AsCuN₂ (space group P1, No. 1); WC; density of states within about 0.4 eV of the Fermi level: 0.444 states/eV per atom
CI₂La₂ (space group P3̄m1, No. 164); HSE06+D3(BJ); calculated smallest direct gap: 0.885 eV; hole mass (harmonic mean over directions): 1.496 m_e
MgCd₂Hg₂Te₅ (magnesium cadmium mercury telluride) (space group Imm2, No. 44), +3% biaxial strain in the (001) plane; hybrid DFT (HSE06); volume: 36 Å³ per atom
SnCd3Se4 (space group I4/mmm), -3% biaxial strain in the (001) plane; DFT-PBEsol; density of states within about 0.2 eV of the Fermi level: 0.189 states/eV per atom; energy relative to the unstrained cell: 20.38 meV/atom; mean in-plane stress, positive in tension: -4.948 GPa
YIrH6 (space group R-3m); DFT (r2SCAN); lattice constant a: 4.451 Å; lattice constant c: 11.69 Å; density: 7.135 g/cm³; mean distance to the nearest neighbour: 1.749 Å
CaCl₄I₂RbV (space group C2, No. 5), spins ferromagnetic; DFT-PBEsol; largest spin moment on one atom: 1.855 μB
Sr₂CoGa₂O₆ (strontium cobalt gallium oxide) (space group C2/m, No. 12); DFT (r2SCAN); formation energy: -2.1 eV per atom
Ti5Pt (space group C2/m); PET-OMat-S (machine-learned potential) (remark: without LO-TO splitting); highest zone-center phonon: 272 cm⁻¹
CaNO₂Ta (space group P4/mmm, No. 123); DFT (r2SCAN); volume: 13 Å³ per atom
V2Co3Pt (space group C2); PBEsol+DMFT; largest lasting moment of a d shell in the paramagnet: 0.397 μB; largest instantaneous moment of a d shell: 1.872 μB; mass enhancement of the quasiparticles: 1.573
M-carbon (C) (space group C2/m, No. 12); PET-OMat-S (machine-learned potential) (remark: without LO-TO splitting); highest zone-center phonon: 1367 cm⁻¹; vs measured: C (diamond, Fd-3m): highest zone-centre phonon 1332 cm⁻¹ (single crystal, T2g, Raman)
CoNiAgSb₄ (cobalt nickel silver antimonide) (space group C2/m, No. 12), -1% biaxial strain in the (010) plane; DFT (r2SCAN); volume: 20 Å³ per atom